Calculated properties

Task: estimate the r2SCAN+rVV10 result for PrRh3B2 in P6/mmm.
Answer: E<sub>form</sub> -0.71 eV/atom

Q: What does r²SCAN give for P<sub>4</sub>S in Amm2, No. 38?
A: The E<sub>form</sub> is -0.09 eV/atom.

Task: estimate the HSE06 result for Hg2WO4 in I222.
Answer: calculated minimum vertical gap between the valence and conduction bands 3.32 eV

Q: What does r2SCAN, static, by perturbation theory give for Na<sub>3</sub>PO<sub>3</sub>S in R3c, No. 161?
A: The static powder SHG coefficient is 1.43 pm/V and the max. static d<sub>eff</sub> (all polarizations parallel) is 1.60 pm/V.